According to r2SCAN, cubic YBi3O6 (Ia-3) has a crystal density of 8.17 g/cm^3, an E_compound − E_competing phases of 101 meV/atom and a cohesive energy of 4.65 eV per atom. At the r2SCAN level, the (0001) surface of Ba3FeTa2O9 (P-3m1) shows a specific surface energy of 0.90 J m-2. According to r2SCAN, the (100) surface of TaNb2O7F (Cmmm) has a specific surface energy of 0.61 J m-2. At the r2SCAN level, triclinic Bi3Nb12ReO36 (P1) (remark: the magnetic order is undecided) shows a largest local moment of 0.95 μB, a net magnetization of 0.03 T and a magnetic energy difference ΔE = E_other − E_FM (lowest-energy other order) of -1 meV per magnetic atom. According to r2SCAN, trigonal Ta2CH2 (P-3m1) has a bulk modulus B_0 of 233 GPa. According to PBEsol, Cr5Si (P-3m1) has a ΔH_f of -0.16 eV per atom. According to GW (G0W0@r²SCAN), cubic Cd4Te3Se (P-43m) (start: r²SCAN) has a calculated band-gap energy of 1.62 eV. According to r2SCAN, rhombohedral Pd3CdPbS2 (R-3m) has a magnetization M of 0.00 μ_B/atom. At the r2SCAN level, the (100) cubic Li2Ga3SbO8 surface (P4332) (remark: may be polar) shows a specific surface energy of 1.47 J m-2. According to rev-vdW-DF2, tetragonal TbAgSe2 (I41md) has a ΔH_f of -1.18 eV per atom. According to r²SCAN+rVV10, cubic IrAsTe (P213) has a magnetization M of 0.00 μ_B/atom. At the r2SCAN level, the (001) tetragonal SrCa3O4 surface (I4/mmm) shows a specific surface energy of 0.73 J m-2. At the r2SCAN level, orthorhombic Mg2CrGa3 (Cmcm) shows a largest local moment of 2.93 μB, a net magnetization of 0.00 T, an absolute spin polarisation at the Fermi level of 0.00 % and a magnetic energy difference ΔE = E_other − E_FM (lowest-energy other order) of -344 meV per magnetic atom. According to r2SCAN, hexagonal KPt5 (P6/mmm) has a ΔH_f of -0.13 eV per atom. According to r²SCAN+rVV10, TiSn3Ge8Te12 (Cm) has a crystal density of 6.11 g/cm^3, an E_compound − E_competing phases of 97 meV/atom, a cohesive energy of 3.36 eV per atom and a DOS at the Fermi level of 0.00 per eV per atom. At the HSE06 level, rhombohedral HoBiSe3 (R3m) (remark: 4f levels left out) shows a calculated smallest direct band-gap energy E_g,dir of 1.58 eV.